Computed values

intermetallic V₆W₃Mo (P2₁/m); r2SCAN; formation enthalpy: -0.08 eV/atom